Computed values

RbBrCl6 in C2/m, No. 12 was studied in r2SCAN+rVV10, where its conduction-band density-of-states effective mass equals 3.9 mₑ, its effective DOS Nc (T = 300 K) equals 2e+20 per cm³, its gap to the next-higher conduction band equals 0.13 eV, its hole effective mass equals 2.3 mₑ, its hole density-of-states effective mass equals 3.8 mₑ and its effective density of states in the valence band at 300 K equals 1.9e+20 per cm³.

La9In2Sn in P4/mmm was studied in r²SCAN (remark: metallic, and in good metals electrons carry most of the heat), where its B/G ratio equals 1.60, its compressional wave velocity equals 3.20 km/s, its transverse speed of sound equals 1.87 km/s, its average sound velocity equals 2.07 km/s, its Debye temperature (ΘD) equals 193 K and its amorphous limit of the lattice thermal conductivity equals 0.38 W/(m K).